When Zn-doped m-ZrO2 (P21/c), 3.12 cat% Zn, with 1.56% compensating O vacancies (in-plane cell vectors of the polar phase's (001) plane scaled by 0% biaxial strain, own orientation of lowest energy, one special quasi-random Zr31ZnO63 cell) is calculated with r²SCAN+rVV10, the mean BEC of Zn is 2.49 e, the mean BEC of Zr is 5.27 e and the mean BEC of O is -2.64 e.